DFT results

Q: What does HSE06+D3 give for Au$_2$N$_2$C$_2$SO in Pm?
A: The longest distance from S to its first shell of neighbours is 1.555 Å.

Task: estimate the rVV10 result for LiS8 in P-1 (at 3 GPa).
Answer: longest distance from S to its first shell of neighbours 1.928 Å and change in volume -8.977 %

Task: estimate the HSE06 result for Pb$_2$Sn$_2$HgS$_5$ in Cm (biaxially strained by -0.75% in the (010) plane).
Answer: longest distance from S to its first shell of neighbours 3.137 Å and strain normal to the (010) plane 0.488 %

Q: What does r²SCAN+D3(BJ) give for N2S3O2 in C2/c (at 4 GPa)?
A: The longest distance from S to its first shell of neighbours is 1.628 Å and the change in volume is -16.30 %.

Task: estimate the r²SCAN result for ordered Cd$_{0.5}$Mg$_{0.5}$S in Pmn2$_1$ (+1.2% uniaxial strain parallel to [001]).
Answer: longest distance from S to its first shell of neighbours 2.550 Å and mean transverse strain -0.497 %

Task: estimate the r²SCAN result for MgGaAlSeS$_2$Te in P1 (biaxially strained by +1.6% in the (001) plane).
Answer: longest distance from S to its first shell of neighbours 2.504 Å and strain normal to the (001) plane -2.056 %

Q: What does r²SCAN give for α-tin monosulfide in Pnma (biaxially strained by -1.2% in the (010) plane)?
A: The longest distance from S to its first shell of neighbours is 2.645 Å.

Task: estimate the rVV10 result for ordered TiPtS$_{1.5}$Se$_{2.5}$ in Pm (+1.5% uniaxial strain parallel to [001]).
Answer: longest distance from S to its first shell of neighbours 2.452 Å and mean transverse strain -0.209 %

Task: estimate the r²SCAN+D3(BJ) result for InGaS$_3$ in Cmc2$_1$ (-2% uniaxial strain parallel to [100]).
Answer: longest distance from S to its first shell of neighbours 2.658 Å and mean transverse strain 0.642 %

Task: estimate the HSE06+D3 result for SbSBr in C2/m (at 8 GPa).
Answer: longest distance from S to its first shell of neighbours 2.552 Å and change in volume -20.75 %

Q: What does r²SCAN give for silver(II) sulfate in P$\bar{1}$ (biaxially strained by +3% in the (010) plane)?
A: The longest distance from S to its first shell of neighbours is 1.497 Å and the strain normal to the (010) plane is -3.046 %.

Task: estimate the r²SCAN+D3(BJ) result for ordered MoSSe$_{0.5}$Te$_{0.5}$ in Cm (biaxially strained by +1% in the (100) plane).
Answer: longest distance from S to its first shell of neighbours 2.428 Å and strain normal to the (100) plane -0.614 %